First-principles data

MoIr₃Co₂ [P1̄] was studied in PBEsol+DMFT, where its largest lasting magnetic moment of any d shell in the paramagnetic regime equals 0.445 μB, its instantaneous d-shell moment (maximum over sites) equals 1.757 μB and its QP mass enhancement equals 1.437.
The Si_As defect (site 3 of 3) in Al₇N₂As₅ [Cm] (substitution level 1/10) was studied in vdW-DF-cx (remark: doubtful), where its M_tot per cell equals 0.235 μB and its maximum local spin moment equals 0.073 μB.
Within r²SCAN, a (110)-oriented film of Ba₂SrZn (about 8 Å thick, with rubidium in place of the outermost barium) is found to have a WF of 2.15 eV.
The Sn_Sb defect (site 2 of 3) in Ba₂YPd₃Sb₄ [C222] (substitution level 1/12) was studied in r2SCAN+SOC, where its near-Fermi-level density of states (DOS, window half-width ≈ 0.4 eV) equals 0.368 states/eV per atom.
Within HSE06, the Sr_Mg defect in wurtz-stannite MgCu₂SiS₄ (substitution level 1/4) (remark: doubtful: it includes the strain energy of another functional's geometry) is found to have a ΔE_sub of -0.97 eV.
Within HSE06, La4Se3S5 [P1] is found to have a mass density of 5.469 g/cc, a mean NN distance of 2.703 Å, an a-axis length of 4.175 Å, a unit-cell parameter b of 8.311 Å, a c of 8.336 Å and a mean shortest distance from Se to any other atom of 2.504 Å.
The (001) face of EuVO₄ [I4₁/a] (5.7-Å-thick slab) was studied in PBEsol, where its E_surf equals 0.62 J m-2.
Within PBEsol, the (001) face of VCr₃ [Cmcm] (6.0-Å-thick slab) is found to have a WF of 4.94 eV.
The (100) face of PbB₂Se₄ [I422] (14.8-Å-thick slab) was studied in PBEsol, where its E_surf equals 0.24 J m-2.
A neutral Ru-on-B antisite in TaRu3B [Pm-3m] (40-atom cell, from the pure elements) was studied in SG4 (remark: doubtful: it includes the strain energy of another functional's geometry), where its ΔE_f equals 7.24 eV.
InGa₅Sb₃Bi₂As [Pmm2] was studied in BEEF-vdW (remark: doubtful: it includes the strain energy of another functional's geometry), where its mixing enthalpy with respect to Pmm2 InGa₅Sb₃As₃ and Pmm2 InGa₅Sb₃Bi₃ equals 7.315 meV atom⁻¹.
The neutral Va_Rh defect in RhPt₃Pd₃ [R3̄] (28 atoms per supercell) was studied in PBEsol, where its near-Fermi-level density of states (DOS, window half-width ≈ 0.4 eV) equals 1.525 states/eV per atom.
Cs₂LiIrBr₆ [P3̄m1] was studied in TASK, where its computed E_gap equals 2.51 eV.
A (110) film of VNi5 (about 9 Å thick ({311} on the underlying cubic axes)) was studied in r²SCAN, where its WF equals 4.79 eV.
Within PET-OMAD-S+D3(BJ) (machine-learned potential), Ga₃SeS₂ [Cm] is found to have a Voigt–Reuss–Hill shear modulus of 23.43 GPa, an isotropic Young's modulus in the Voigt–Reuss–Hill (VRH) scheme of 59.02 GPa and a Poisson's ratio (Voigt–Reuss–Hill average) of 0.259.
The (100) face of Ba₂GaSnAs [P2₁/m] (15.0-Å-thick slab) was studied in HSE06, where its electron affinity (EA) equals 2.78 eV.
WPd₁₂Sn₃ [P4/mmm] was studied in r2SCAN+D3(BJ)-ATM, where its near-Fermi-level density of states (DOS, window half-width ≈ 0.4 eV) equals 0.492 states/eV per atom.
The neutral Va_Mg defect in Mg₂RuGa₃ [R3̄m] (relative to the pure elements, supercell of 24 atoms) was studied in TPSS (remark: doubtful: it includes the strain energy of another functional's geometry), where its ΔE_f equals 1.53 eV.
MnCo₃ [P6̄m2] was studied in WC (remark: doubtful), where its computed E_gap equals 0.00 eV.
The (001) surface of KGeTe3 [P-1] (13.0 Å film) was studied in HSE06, where its computed E_gap equals 0.92 eV.
Within PBEsol, the As_Co defect in Co₂HfSi₂ [I4/mmm] (substitution level 1/10) is found to have a ΔE_sub of 3.23 eV.
The neutral Va_La defect (site 3 of 5) in La₁₂Y₃In [P4/mmm] (32 atoms per supercell) was studied in r²SCAN, where its mean radial displacement of the defect's first coordination shell (positive outward) equals -0.068 Å.
In₅Ga₃P₈ [R3m] was studied in HSE06, where its computed largest energy gap near the Fermi level equals 1.418 eV and its computed gap between the highest occupied and lowest unoccupied levels equals 1.418 eV.
Within HSE06, the Ta_Ti defect in Mg₂ZrTiO₆ [P4mm] (substitution level 1/4) (remark: doubtful: the run may have ended in a false, metastable or unconverged electronic or spin state) is found to have a computed largest energy gap near the Fermi level of 4.283 eV, a M_tot per cell of 0.500 μB and a maximum local spin moment of 0.313 μB.
V₃Se₄ [P6₃/m] was studied in PBEsol, where its formation energy from the elements equals -0.80 eV per atom.
A neutral S vacancy (site 4 of 7) in Mo4S7Te [P3m1] (36-atom cell) was studied in rev-vdW-DF2, where its computed largest energy gap near the Fermi level equals 0.232 eV and its computed gap between the highest occupied and lowest unoccupied levels equals 0.000 eV.
Within PET-OMat-S (machine-learned potential), a neutral Ga vacancy (4-fold site) in Ca2Pd4Ga3Sn [P-4m2] (30-atom cell, from the pure elements) is found to have a ΔE_f of 1.03 eV.
SnPO₃F [P2₁/c] was studied in HSE06, where its computed direct band gap equals 4.452 eV.
In₂Al₄AsSb₅ [P1] was studied in r²SCAN, where its computed largest energy gap near the Fermi level equals 0.720 eV and its computed gap between the highest occupied and lowest unoccupied levels equals 0.720 eV.
Au substituting for W in 2H-WS2 [P63/mmc] (1 in 8) was studied in r2SCAN+D3(BJ), where its maximum local spin moment equals 0.434 μB.
The (110) face of Ta₅Nb₄Pd [P4/mmm] (9.3-Å-thick slab) was studied in r²SCAN, where its WF equals 4.63 eV.
The (112̄0) face of Ti₃TaC₂N₂ [R3̄m] (7.6-Å-thick slab) was studied in r²SCAN, where its mean NN distance equals 2.051 Å, its film thickness (nucleus to nucleus) equals 6.208 Å and its minimum interatomic distance equals 1.981 Å.